formula & symmetry & system & theory & log σ$_{ion}$ (or upper bound) for Na from uMLIP MD at T = 600 K and 2% Na-site vacancy concentration [S/cm] \\
\hline
Na$_{3}$BaLaO$_{4}$ & Cm & element: Na, temperature: 600, vacancies: 2 & PET-MAD, by classical dynamics & -1.13 \\